Simulation summary

## AlInMgSe2S2 (C2)
r2SCAN results
calculated bandgap: 2.57 eV

## CaMgO2 (R-3m), with the lattice vectors of MgCdO2
PBEsol results
calculated bandgap: 4.34 eV

## two-layer pseudowollastonite (CaSiO3)
HSE06 results
calculated bandgap: 6.47 eV

## LiCo2Si (Fm-3m)
r2SCAN results
calculated bandgap: 0.00 eV

## CdSe (Fm-3m)
PBEsol+D3(BJ) results
calculated bandgap: 0.00 eV
observed: CdSe (phase not stated): band gap 1.74 eV (direct, approximate)

## GeSiC (Imm2), +1.5% uniaxial deformation along [100]
r2SCAN results
remark: doubtful: the gap is so narrow that the bands may be crossed or inverted
calculated bandgap: 0.06 eV

## Zn2Ru2NbHf3 (I4mm)
r2SCAN+SOC results
calculated bandgap: 0.00 eV

## GaCd2CuTe4 (I-4)
HSE06 results
calculated bandgap: 1.26 eV

## CuCaSi3 (I4mm)
HSE06 results
calculated bandgap: 0.00 eV

## BiSrCs (P4/nmm)
r2SCAN results
calculated bandgap: 1.24 eV

## PtTa (Cmcm)
WC results
calculated bandgap: 0.00 eV
observed: PtTa (phase not stated): band gap 0 eV (a metal, no gap)

## SnHfS2Te2 (P3m1)
HSE12s results
calculated bandgap: 0.00 eV

## Sn4CuCo (P4/mmm)
HSEsol results
calculated bandgap: 0.00 eV

## Ni2B (I4/mcm), at 1.5 GPa
HSE06 results
calculated bandgap: 0.00 eV
observed: Ni2B (I4/mcm) at ambient pressure: band gap 0 eV (metallic, no gap)

## stannite-type ZnCu2SiTe4, (100) biaxial strain, ε = +2.4%
HSE06 results
calculated bandgap: 1.01 eV
observed: unstrained ZnCu2SiTe4 (stannite, I-42m): band gap 1.47 eV (300 K, direct)

## MgGa2SiN4 (I-42m)
DD-r2SCANH results
calculated bandgap: 4.94 eV

## HfLi2RbCsSe4 (P2)
N12-SX results
calculated bandgap: 3.65 eV

## SnMn2Te4 (Cmmm)
PBEsol+SOC results
remark: not the ground state
calculated bandgap: 0.00 eV

## Pt2HfSi2 (I4/mmm)
PBEsol results
calculated bandgap: 0.00 eV

## Zn4Se2STe (Cm)
HSE06 results
calculated bandgap: 1.82 eV

## HfZrSe2Te2 (C2/m), -1.6% biaxial strain in the (100) plane
MS-PBEl results
calculated bandgap: 0.00 eV

## Zr3Pt2RhZn3 (P-62m)
PBEsol+DMFT results
calculated bandgap: 0.00 eV

## Ti2NbAl5 (I4/mmm)
SCAN results
calculated bandgap: 0.00 eV

## Na3H2F (I4/mmm)
MVS results
calculated bandgap: 5.03 eV